PBEsol run on InAl₂As₃ (P3m1), under biaxial strain of -3% in the (0001) plane finished: calculated E_g = 0.7 eV
r²SCAN run on Hg₄S₂SeTe (Pmmm) finished: volume = 24 Å3/atom
GFN1-xTB (tight binding) run on ordered Ge₀.₇Si₀.₃ (R3m), +1% biaxial strain in (11-20), no Poisson relaxation finished: elastic strain energy = 2.457 meV atom⁻¹, direction-averaged in-plane stress σ_ip (positive for tension) = 1.616 GPa
PET-OMat-S (machine-learned potential) run on WZrRuN3 (P-6) (remark: without LO-TO splitting) finished: highest phonon wavenumber at q = 0 (without LO–TO splitting) = 654 cm⁻¹
r²SCAN run on elemental rhodium (Fm-3m) finished: density of states within about 0.2 eV of the Fermi energy = 1.251 states/eV per atom, Fermi velocity averaged over the Fermi surface = 6.349 10⁵ m/s
HSE06@PBE run on Sr₂OI₂ (Ibam), +1% biaxial strain in (100), no Poisson relaxation (remark: doubtful: the step to a band edge, which was taken from another method's bands, may not hold here) finished: calculated E_g = 4.3 eV
r²SCAN run on Sb₂SeTe₂, atomically thin sheet, biaxial strain ε_∥ = +1.2% finished: m_e* = 0.11 m_0
PBEsol run on D022 TiAl3 (I4/mmm), at 6 GPa finished: volume = 15 Å3/atom
RPBE run on YGaO₃ (R-3), ordered R-3 structure with 43% unlike-atom pairs finished: calculated E_g = 2.3 eV
WC run on Sn₆MgZnO₈, atomically thin sheet (remark: doubtful) finished: ionization energy = 4.9 eV
PBEsol run on AlMoC (P31m) finished: density of states within about 0.2 eV of the Fermi energy = 0.651 states/eV per atom
PBE run on GeBiSbS4, sheet, +0.5% biaxial strain in its plane (remark: doubtful) finished: electron affinity χ = 5.0 eV
PBE+D3 run on AlBNP (P-6m2), under biaxial strain of +1% in the (0001) plane finished: volume = 15 Å3/atom
PBEsol run on MoSSe, atomically thin sheet, biaxial strain ε_∥ = +1% (remark: doubtful) finished: electron affinity χ = 3.8 eV
r²SCAN run on Sn₂TiS₆, atomically thin sheet finished: electron affinity χ = 6.3 eV
LDA run on TiVO₄ (Pc) (remark: doubtful: it includes the strain energy of another functional's geometry) finished: ΔH_f = -3.0 eV atom⁻¹